DFT results

RbC₈ in P6/mmm (biaxial ε∥ = -1%, (0001) plane) was studied in PBE (remark: doubtful), where its energy relative to the unstrained cell equals 5.557 meV/atom.
Within PET-OMAD-S (machine-learned potential), Ta2WMoP4 in Pmm2 (+1% uniaxial strain along [100]) is found to have an energy relative to the unstrained cell of 0.864 meV/atom and a uniaxial stress, positive in tension of 1.863 GPa.
Within LDA, WMoS₄ in P6̄m2 (biaxial ε∥ = -1%, (0001) plane) is found to have an energy relative to the unstrained cell of 3.584 meV/atom and a mean in-plane stress, positive in tension of -3.179 GPa.
Within SevenNet-l3i5 (machine-learned potential), ZnBi in Pbca (+1.6% biaxial strain in the (001) plane, other dimensions held) is found to have an energy relative to the unstrained cell of 3.479 meV/atom and a mean in-plane stress, positive in tension of 1.183 GPa.
Within PBE, SnGe13 in Cm (-2% biaxial strain in the (010) plane) is found to have an energy relative to the unstrained cell of 8.554 meV/atom and a mean in-plane stress, positive in tension of -2.803 GPa.
Within PET-OMat-S (machine-learned potential), hexagonal diamond Sn in P6₃/mmc (biaxial ε∥ = -1%, (112̄0) plane) is found to have an energy relative to the unstrained cell of 1.742 meV/atom and a mean in-plane stress, positive in tension of -0.770 GPa.
Within MACE-MPA-0 (machine-learned potential), InAl2As2Sb in Imm2 (-3% uniaxial strain along [001], other dimensions held) is found to have an energy relative to the unstrained cell of 6.607 meV/atom and a uniaxial stress, positive in tension of -2.618 GPa.
cristobalite-type BAsO₄ (biaxial ε∥ = +0.75%, (110) plane) was studied in PBEsol, where its energy relative to the unstrained cell equals 0.338 meV/atom and its mean in-plane stress, positive in tension equals 0.933 GPa.